tetragonal CrGeNbO6 (P42nm) (300 K) was studied in r2SCAN+U, where its lattice thermal conductivity along the a axis within a single 100 nm grain equals 8.8 W m-1 K-1, its phonon thermal conductivity in the b direction inside one 100 nm grain equals 8.8 W m-1 K-1 and its lattice thermal conductivity along the c axis within a single 100 nm grain equals 8.0 W m-1 K-1. triclinic SnV3O8 (P1) (300 K) was studied in r2SCAN+U, where its lattice thermal conductivity along the a axis within a single 100 nm grain equals 6.5 W m-1 K-1, its phonon thermal conductivity in the b direction inside one 100 nm grain equals 6.9 W m-1 K-1 and its lattice thermal conductivity along the c axis within a single 100 nm grain equals 5.3 W m-1 K-1. Within r2SCAN+rVV10, orthorhombic K2NaGaP2 (Ibam) (300 K) is found to have a lattice thermal conductivity along the a axis within a single 100 nm grain of 1.9 W m-1 K-1, a phonon thermal conductivity in the b direction inside one 100 nm grain of 1.2 W m-1 K-1 and a lattice thermal conductivity along the c axis within a single 100 nm grain of 2.9 W m-1 K-1. Within r2SCAN+rVV10, monoclinic Rb6AlSb3 (P21/m) (300 K) is found to have a lattice thermal conductivity along the a axis within a single 100 nm grain of 0.31 W m-1 K-1, a phonon thermal conductivity in the b direction inside one 100 nm grain of 0.40 W m-1 K-1 and a lattice thermal conductivity along the c axis within a single 100 nm grain of 0.32 W m-1 K-1. orthorhombic Gd3ScO6 (Cmc21) (300 K) was studied in r²SCAN, where its lattice thermal conductivity along the a axis within a single 100 nm grain equals 2.3 W m-1 K-1, its phonon thermal conductivity in the b direction inside one 100 nm grain equals 2.1 W m-1 K-1 and its lattice thermal conductivity along the c axis within a single 100 nm grain equals 3.1 W m-1 K-1. Within r2SCAN+rVV10, orthorhombic CuInTeS (I212121) (300 K) is found to have a lattice thermal conductivity along the a axis within a single 100 nm grain of 3.0 W m-1 K-1, a phonon thermal conductivity in the b direction inside one 100 nm grain of 2.9 W m-1 K-1 and a lattice thermal conductivity along the c axis within a single 100 nm grain of 2.2 W m-1 K-1. Within r²SCAN, TeO3 (P6322) (at 600 K) is found to have a lattice thermal conductivity along the a axis within a single 100 nm grain of 7.8 W m-1 K-1, a phonon thermal conductivity in the b direction inside one 100 nm grain of 7.8 W m-1 K-1 and a lattice thermal conductivity along the c axis within a single 100 nm grain of 21 W m-1 K-1. Within r²SCAN, orthorhombic ZnTaNbO6 (P21212) (600 K) is found to have a lattice thermal conductivity along the a axis within a single 100 nm grain of 2.6 W m-1 K-1, a phonon thermal conductivity in the b direction inside one 100 nm grain of 1.8 W m-1 K-1 and a lattice thermal conductivity along the c axis within a single 100 nm grain of 1.8 W m-1 K-1. Within r2SCAN+U, Mn3(PO4)2 (P21/c) (at 300 K) is found to have a lattice thermal conductivity along the a axis within a single 100 nm grain of 1.4 W m-1 K-1, a phonon thermal conductivity in the b direction inside one 100 nm grain of 2.0 W m-1 K-1 and a lattice thermal conductivity along the c axis within a single 100 nm grain of 1.2 W m-1 K-1. Within r²SCAN, tetragonal zinc germanium diarsenide (ZnGeAs2) (P-4m2) (300 K) is found to have a lattice thermal conductivity along the a axis within a single 100 nm grain of 12 W m-1 K-1, a phonon thermal conductivity in the b direction inside one 100 nm grain of 12 W m-1 K-1 and a lattice thermal conductivity along the c axis within a single 100 nm grain of 8.7 W m-1 K-1. FeAu3O6 (C2/m) (at 600 K) was studied in r2SCAN+U, where its lattice thermal conductivity along the a axis within a single 100 nm grain equals 5.6 W m-1 K-1, its phonon thermal conductivity in the b direction inside one 100 nm grain equals 6.8 W m-1 K-1 and its lattice thermal conductivity along the c axis within a single 100 nm grain equals 4.8 W m-1 K-1. Within r²SCAN, LiZnPO4 (Pna21) (at 600 K) is found to have a lattice thermal conductivity along the a axis within a single 100 nm grain of 2.2 W m-1 K-1, a phonon thermal conductivity in the b direction inside one 100 nm grain of 2.6 W m-1 K-1 and a lattice thermal conductivity along the c axis within a single 100 nm grain of 2.4 W m-1 K-1. orthorhombic SrCa3Se4 (Cmmm) (300 K) was studied in r2SCAN+rVV10, where its lattice thermal conductivity along the a axis within a single 100 nm grain equals 5.8 W m-1 K-1, its phonon thermal conductivity in the b direction inside one 100 nm grain equals 5.1 W m-1 K-1 and its lattice thermal conductivity along the c axis within a single 100 nm grain equals 6.2 W m-1 K-1. orthorhombic SmBS3 (Pna21) (300 K) was studied in r²SCAN, where its lattice thermal conductivity along the a axis within a single 100 nm grain equals 1.1 W m-1 K-1, its phonon thermal conductivity in the b direction inside one 100 nm grain equals 1.1 W m-1 K-1 and its lattice thermal conductivity along the c axis within a single 100 nm grain equals 1.4 W m-1 K-1. tetragonal Cu2MnInS4 (I-42m) (300 K) was studied in r²SCAN (remark: metallic, and in good metals electrons carry most of the heat; the lattice part leaves out scattering by electrons, so may be too high), where its lattice thermal conductivity along the a axis within a single 100 nm grain equals 4.9 W m-1 K-1, its phonon thermal conductivity in the b direction inside one 100 nm grain equals 4.9 W m-1 K-1 and its lattice thermal conductivity along the c axis within a single 100 nm grain equals 4.2 W m-1 K-1. rhombohedral BaZn2(AsO4)2 (R-3) (300 K) was studied in r²SCAN, where its lattice thermal conductivity along the a axis within a single 100 nm grain equals 2.3 W m-1 K-1, its phonon thermal conductivity in the b direction inside one 100 nm grain equals 2.3 W m-1 K-1 and its lattice thermal conductivity along the c axis within a single 100 nm grain equals 1.1 W m-1 K-1.